Calculations on CaO₂ (I4₁/acd) (gap: G0W0) with the Bethe-Salpeter equation (on r2SCAN's bands) yield a binding energy of the lowest singlet exciton by the Bethe-Salpeter equation of 2.362 eV, a separation of the lowest singlet from the first that isn't dark of 10 meV and a height of the lowest singlet exciton above the lowest triplet of 1079.8 meV.
With the Bethe-Salpeter equation (on r2SCAN's bands), we obtain for Ca₂Ti₃O₈ (R3̄m) (gap: G0W0) a binding energy of the lowest singlet exciton by the Bethe-Salpeter equation of 0.914 eV, a height of the first bright exciton above the lowest singlet of 1 meV, a separation of the lowest singlet from the first that isn't dark of 1 meV, a total oscillator strength of the first bright exciton of 0.25 per nm³, a best-polarised oscillator strength of the first bright exciton of 0.4 per nm³ and a height of the lowest singlet exciton above the lowest triplet of 38.4 meV.
With the Bethe-Salpeter equation (on r2SCAN's bands), we obtain for PbHfCl₆ (C2/c) a binding energy of the lowest singlet exciton by the Bethe-Salpeter equation of 0.864 eV, a height of the lowest singlet exciton above the lowest triplet of 103.5 meV, a best-polarised oscillator strength of the first bright exciton of 2.8 per nm³, a total oscillator strength of the first bright exciton of 0.94 per nm³, a separation of the lowest singlet from the first that isn't dark of 194 meV and a height of the first bright exciton above the lowest singlet of 195 meV.
With the Bethe-Salpeter equation (on r2SCAN's bands), we obtain for GeNbCl6F2 (C2/m) a binding energy of the lowest singlet exciton by the Bethe-Salpeter equation of 2.226 eV, a height of the first bright exciton above the lowest singlet of 1583 meV, a separation of the lowest singlet from the first that isn't dark of 1583 meV and a height of the lowest singlet exciton above the lowest triplet of 476.4 meV.
With the Bethe-Salpeter equation (on r2SCAN's bands), we obtain for Ra₄Ba₄PtHf₇O₂₄ (P4̄3m) a binding energy of the lowest singlet exciton by the Bethe-Salpeter equation of 1.218 eV and a height of the lowest singlet exciton above the lowest triplet of 375.0 meV.
Calculations on KMoF₇ (R3) (gap: G0W0) with the Bethe-Salpeter equation (on r2SCAN's bands) yield a binding energy of the lowest singlet exciton by the Bethe-Salpeter equation of 3.511 eV, a height of the first bright exciton above the lowest singlet of 1096 meV, a separation of the lowest singlet from the first that isn't dark of 302 meV, a total oscillator strength of the first bright exciton of 0.11 per nm³, a best-polarised oscillator strength of the first bright exciton of 0.2 per nm³ and a height of the lowest singlet exciton above the lowest triplet of 215.2 meV.
With the Bethe-Salpeter equation (on r2SCAN's bands), we obtain for ScOBr (Pmmn) a binding energy of the lowest singlet exciton by the Bethe-Salpeter equation of 0.737 eV, a height of the first bright exciton above the lowest singlet of 4 meV, a separation of the lowest singlet from the first that isn't dark of 4 meV, a total oscillator strength of the first bright exciton of 2.45 per nm³, a best-polarised oscillator strength of the first bright exciton of 7.3 per nm³ and a height of the lowest singlet exciton above the lowest triplet of 103.7 meV.
Calculations on SnF₃ (R3̄) with the Bethe-Salpeter equation (on r2SCAN's bands) yield a binding energy of the lowest singlet exciton by the Bethe-Salpeter equation of 0.972 eV, a height of the first bright exciton above the lowest singlet of 0.000 meV, a separation of the lowest singlet from the first that isn't dark of 0.000 meV, a total oscillator strength of the first bright exciton of 2.65 per nm³, a best-polarised oscillator strength of the first bright exciton of 7.9 per nm³ and a height of the lowest singlet exciton above the lowest triplet of 785.3 meV.
With the Bethe-Salpeter equation (on r2SCAN's bands), we obtain for K₃SbS₃ (P2₁3) a binding energy of the lowest singlet exciton by the Bethe-Salpeter equation of 1.143 eV, a height of the lowest singlet exciton above the lowest triplet of 381.8 meV, a best-polarised oscillator strength of the first bright exciton of 0.6 per nm³, a total oscillator strength of the first bright exciton of 0.56 per nm³, a separation of the lowest singlet from the first that isn't dark of 56 meV and a height of the first bright exciton above the lowest singlet of 56 meV.
Calculations on B3N3H6 (P43212) with the Bethe-Salpeter equation (on r2SCAN's bands) yield a binding energy of the lowest singlet exciton by the Bethe-Salpeter equation of 2.335 eV, a height of the first bright exciton above the lowest singlet of 693 meV, a separation of the lowest singlet from the first that isn't dark of 0.000 meV, a total oscillator strength of the first bright exciton of 0.13 per nm³, a best-polarised oscillator strength of the first bright exciton of 0.4 per nm³ and a height of the lowest singlet exciton above the lowest triplet of 302.0 meV.
With the Bethe-Salpeter equation (on r2SCAN's bands), we obtain for K₆LiCoTa₄O₁₂F₆ (P3̄m1) a binding energy of the lowest singlet exciton by the Bethe-Salpeter equation of 2.171 eV, a height of the first bright exciton above the lowest singlet of 2121 meV, a separation of the lowest singlet from the first that isn't dark of 1542 meV and a height of the lowest singlet exciton above the lowest triplet of 705.9 meV.
With the Bethe-Salpeter equation (on r2SCAN's bands), we obtain for BaB₃N₃F₂ (P3̄) a binding energy of the lowest singlet exciton by the Bethe-Salpeter equation of 1.168 eV, a height of the first bright exciton above the lowest singlet of 28 meV, a separation of the lowest singlet from the first that isn't dark of 28 meV, a total oscillator strength of the first bright exciton of 12.61 per nm³, a best-polarised oscillator strength of the first bright exciton of 18.9 per nm³ and a height of the lowest singlet exciton above the lowest triplet of 117.2 meV.
Calculations on Bi2O2(SO4) (C2/c) (gap: G0W0) with the Bethe-Salpeter equation (on r2SCAN's bands) yield a binding energy of the lowest singlet exciton by the Bethe-Salpeter equation of 0.307 eV, a height of the first bright exciton above the lowest singlet of 0.000 meV, a separation of the lowest singlet from the first that isn't dark of 0.000 meV, a total oscillator strength of the first bright exciton of 0.44 per nm³ and a best-polarised oscillator strength of the first bright exciton of 1.3 per nm³.
With the Bethe-Salpeter equation (on r2SCAN's bands), we obtain for KMgI3 (Pnma) a binding energy of the lowest singlet exciton by the Bethe-Salpeter equation of 0.529 eV, a separation of the lowest singlet from the first that isn't dark of 90 meV and a height of the first bright exciton above the lowest singlet of 90 meV.
Calculations on Cs6Ta5ReOCl4F30 (P1) with the Bethe-Salpeter equation (on r2SCAN's bands) yield a binding energy of the lowest singlet exciton by the Bethe-Salpeter equation of 3.100 eV, a height of the lowest singlet exciton above the lowest triplet of 586.1 meV and a separation of the lowest singlet from the first that isn't dark of 3073 meV.
With the Bethe-Salpeter equation (on r2SCAN's bands), we obtain for Mg₃Al₂N₄ (C2/c) a binding energy of the lowest singlet exciton by the Bethe-Salpeter equation of 0.192 eV, a best-polarised oscillator strength of the first bright exciton of 1.2 per nm³, a total oscillator strength of the first bright exciton of 0.40 per nm³, a separation of the lowest singlet from the first that isn't dark of 0.000 meV and a height of the first bright exciton above the lowest singlet of 0.000 meV.